Fe2NiB (I-4); r²SCAN+DMFT at 600 K with a fixed double counting; DMFT-calculated visible light transmission (VLT) through a 10 nm metal layer 21 %; E_g from paramagnetic DMFT optics 0.0 eV; conductivity spectral weight from 0 to 0.5 eV in DMFT, normalised to its band-theory value 95 %; DMFT absorption coefficient at 5000 nm 29.1 per μm; 5000 nm optical reflectivity within DMFT 84 %; flat-surface solar absorptivity calculated by DMFT 35.4 %
LiFeAs (P4/nmm); r²SCAN+DMFT at 600 K with no U on the anions and a fixed double counting; DMFT-calculated visible light transmission (VLT) through a 10 nm metal layer 45 %; E_g from paramagnetic DMFT optics 0.0 eV; conductivity spectral weight from 0 to 0.5 eV in DMFT, normalised to its band-theory value 85 %; DMFT absorption coefficient at 5000 nm 15.0 per μm; 5000 nm optical reflectivity within DMFT 67 %; flat-surface solar absorptivity calculated by DMFT 54.4 %
Tb2Fe3Al (R-3m); r²SCAN+DMFT at 600 K with a fixed double counting (remark: 4f levels left out); DMFT-calculated visible light transmission (VLT) through a 10 nm metal layer 21 %; E_g from paramagnetic DMFT optics 0.0 eV; conductivity spectral weight from 0 to 0.5 eV in DMFT, normalised to its band-theory value 96 %; DMFT absorption coefficient at 5000 nm 29.1 per μm; 5000 nm optical reflectivity within DMFT 84 %; flat-surface solar absorptivity calculated by DMFT 37.2 %
LaYMn4Si4 (P4/mmm); r²SCAN+DMFT at 600 K with a fixed double counting; DMFT-calculated visible light transmission (VLT) through a 10 nm metal layer 29 %; E_g from paramagnetic DMFT optics 0.0 eV; conductivity spectral weight from 0 to 0.5 eV in DMFT, normalised to its band-theory value 59 %; DMFT absorption coefficient at 5000 nm 18.7 per μm; 5000 nm optical reflectivity within DMFT 76 %; flat-surface solar absorptivity calculated by DMFT 48.4 %
Ruddlesden–Popper Sr3V2O7 (I4/mmm); r²SCAN+DMFT at 600 K with no U on the anions (remark: as a metal, which may be false); DMFT-calculated visible light transmission (VLT) through a 10 nm metal layer 91 %; solar absorptivity of the planar metal surface from dynamical mean-field theory 77 %; DMFT absorption coefficient at 633 nm 3.1 per μm; 633 nm optical reflectivity within DMFT 10 %; energy gap of the paramagnetic state in the DFT+DMFT calculation of optical properties 0.0 eV
α-Fe6Ga5; r²SCAN+DMFT at 600 K with a fixed double counting; DMFT-calculated visible light transmission (VLT) through a 10 nm metal layer 24 %; E_g from paramagnetic DMFT optics 0.0 eV; conductivity spectral weight from 0 to 0.5 eV in DMFT, normalised to its band-theory value 89 %; DMFT absorption coefficient at 5000 nm 23.5 per μm; 5000 nm optical reflectivity within DMFT 81 %; flat-surface solar absorptivity calculated by DMFT 44.4 %
NaFe4As12 (Im-3); r²SCAN+DMFT at 600 K with no U on the anions and a fixed double counting; DMFT-calculated visible light transmission (VLT) through a 10 nm metal layer 17 %; E_g from paramagnetic DMFT optics 0.0 eV; conductivity spectral weight from 0 to 0.5 eV in DMFT, normalised to its band-theory value 77 %; DMFT absorption coefficient at 5000 nm 21.1 per μm; 5000 nm optical reflectivity within DMFT 81 %; flat-surface solar absorptivity calculated by DMFT 51.3 %
GdFe4B (P6/mmm); r²SCAN+DMFT at 600 K with a fixed double counting; DMFT-calculated visible light transmission (VLT) through a 10 nm metal layer 22 %; E_g from paramagnetic DMFT optics 0.0 eV; conductivity spectral weight from 0 to 0.5 eV in DMFT, normalised to its band-theory value 86 %; DMFT absorption coefficient at 5000 nm 29.2 per μm; 5000 nm optical reflectivity within DMFT 84 %; flat-surface solar absorptivity calculated by DMFT 36.1 %
MgMnFe (Amm2); r²SCAN+DMFT at 600 K with a fixed double counting; DMFT-calculated visible light transmission (VLT) through a 10 nm metal layer 23 %; E_g from paramagnetic DMFT optics 0.0 eV; conductivity spectral weight from 0 to 0.5 eV in DMFT, normalised to its band-theory value 66 %; DMFT absorption coefficient at 5000 nm 27.1 per μm; 5000 nm optical reflectivity within DMFT 83 %; flat-surface solar absorptivity calculated by DMFT 36.2 %
Lu3Mn3Ga2Si (P-62m); r²SCAN+DMFT at 600 K with a fixed double counting; DMFT-calculated visible light transmission (VLT) through a 10 nm metal layer 32 %; E_g from paramagnetic DMFT optics 0.0 eV; conductivity spectral weight from 0 to 0.5 eV in DMFT, normalised to its band-theory value 59 %; DMFT absorption coefficient at 5000 nm 17.9 per μm; 5000 nm optical reflectivity within DMFT 75 %; flat-surface solar absorptivity calculated by DMFT 46.6 %
MnNi3Ga (C2/c); r²SCAN+DMFT at 600 K with a fixed double counting; DMFT-calculated visible light transmission (VLT) through a 10 nm metal layer 24 %; E_g from paramagnetic DMFT optics 0.0 eV; conductivity spectral weight from 0 to 0.5 eV in DMFT, normalised to its band-theory value 103 %; DMFT absorption coefficient at 5000 nm 30.1 per μm; 5000 nm optical reflectivity within DMFT 85 %; flat-surface solar absorptivity calculated by DMFT 37 %
ThFe2Ge2 (I4/mmm); r²SCAN+DMFT at 600 K with a fixed double counting; DMFT-calculated visible light transmission (VLT) through a 10 nm metal layer 26 %; E_g from paramagnetic DMFT optics 0.0 eV; conductivity spectral weight from 0 to 0.5 eV in DMFT, normalised to its band-theory value 80 %; DMFT absorption coefficient at 5000 nm 24.6 per μm; 5000 nm optical reflectivity within DMFT 81 %; flat-surface solar absorptivity calculated by DMFT 50.2 %
Fe4Ni15Ge (P4/mmm); r²SCAN+DMFT at 600 K with a fixed double counting; DMFT-calculated visible light transmission (VLT) through a 10 nm metal layer 26 %; E_g from paramagnetic DMFT optics 0.0 eV; conductivity spectral weight from 0 to 0.5 eV in DMFT, normalised to its band-theory value 59 %; DMFT absorption coefficient at 5000 nm 30.1 per μm; 5000 nm optical reflectivity within DMFT 85 %; flat-surface solar absorptivity calculated by DMFT 31.2 %
Mn2Co3Si (Cmmm); r²SCAN+DMFT at 600 K with a fixed double counting; DMFT-calculated visible light transmission (VLT) through a 10 nm metal layer 19 %; E_g from paramagnetic DMFT optics 0.0 eV; conductivity spectral weight from 0 to 0.5 eV in DMFT, normalised to its band-theory value 40 %; DMFT absorption coefficient at 5000 nm 20.8 per μm; 5000 nm optical reflectivity within DMFT 79 %; flat-surface solar absorptivity calculated by DMFT 38.9 %
FeCo6 (C2/m); r²SCAN+DMFT at 600 K with a fixed double counting; DMFT-calculated visible light transmission (VLT) through a 10 nm metal layer 21 %; E_g from paramagnetic DMFT optics 0.0 eV; conductivity spectral weight from 0 to 0.5 eV in DMFT, normalised to its band-theory value 66 %; DMFT absorption coefficient at 5000 nm 44.5 per μm; 5000 nm optical reflectivity within DMFT 90 %; flat-surface solar absorptivity calculated by DMFT 27.9 %
Fe2Co3Ge (P-3m1); r²SCAN+DMFT at 600 K with a fixed double counting; DMFT-calculated visible light transmission (VLT) through a 10 nm metal layer 23 %; E_g from paramagnetic DMFT optics 0.0 eV; conductivity spectral weight from 0 to 0.5 eV in DMFT, normalised to its band-theory value 52 %; DMFT absorption coefficient at 5000 nm 24.0 per μm; 5000 nm optical reflectivity within DMFT 81 %; flat-surface solar absorptivity calculated by DMFT 37 %